First-principles data

Calculations on interphase-boundary diffusion of Sn along the coincidence-matched Cu(111)/Ti(0001) interface (domain matching at 4:3 surface unit cells, 30° twist, Ti carrying strains of -0.6% and -0.6%) with r2SCAN meta-GGA (remark: this method missed its lab check; an idealized interface) yield an excess energy of Sn on a substitutional site over the most favorable Sn configuration there of 0.00 eV and an excess energy of the Sn_Cu–V_Cu defect complex over the most favorable Sn state there of 0.22 eV.